Calculated properties

SnGaMn6 (P-6m2, #187), +1.6% uniaxial strain along [0001], other dimensions held
functional: MACE-MPA-0 (machine-learned potential)
energy relative to the unstrained cell: 1.473 meV/atom
uniaxial stress, positive in tension: 2.217 GPa